Calculated properties

Calculations on monoclinic Na$_{2}$Mg$_{2}$Al(PO$_{4}$)$_{3}$ (C2, no. 5) with DFT (r2SCAN) yield a volumetric mass density of 2.36 g/cc, a ΔE vs. competing phases of 56 meV per atom and a cohesion energy of 5.37 eV per atom.

With r²SCAN+rVV10, we obtain for trigonal K$_{2}$Ba$_{6}$Pt$_{3}$ (P-3m1, no. 164) a volumetric mass density of 4.55 g/cc, a ΔE vs. competing phases of 5 meV per atom, a cohesion energy of 3.59 eV per atom and a density of states at the Fermi level of 0.58 per eV per atom.